Calculated properties

| Crystal | Space group | System | Functional | Remark | Result |
|---|---|---|---|---|---|
| hexagonal LiNaTe | P-62m | - | DFT-LDA | doubtful: it includes the strain energy of another functional's geometry | formation energy -1.0 eV/atom |
| orthorhombic AgHfInS₃ | Cmcm | (010) slab, film 15.0 angstroms in thickness | GGA-PBEsol | - | ionization energy 5.0 eV |
| tetragonal CoSn₂ | I4/mcm | substitutional Nb on the Sn site, 25% Nb doping | GGA-PBEsol | - | density of states within about 0.4 eV of the Fermi level 0.707 states/eV per atom |
| monoclinic AcHO₂ | P2₁ | (100) slab, film 4.2 angstroms in thickness | rMGGAC | - | ionization energy 4.7 eV |
| Rb2Se2O7 | C2/c | - | HSE | - | theoretical widest gap near the Fermi level 5.473 eV; theoretical gap between filled and empty levels 5.473 eV |
| monoclinic Ag₂Cu₃Pd₄ | C2/m | neutral Ag vacancy, cell size N_atoms = 36 | r²SCAN | - | density of states within about 0.4 eV of the Fermi level 0.546 states/eV per atom |
| hexagonal HLuTe | P-6m2 | (11-20) slab, film 3.9 angstroms in thickness | r²SCAN+D3(BJ)-ATM+SOC | - | electron affinity 4.8 eV |
| tetragonal AlLi₂Se₄Tl | I-4 | - | mBJ | - | theoretical widest gap near the Fermi level 2.234 eV; theoretical gap between filled and empty levels 2.234 eV |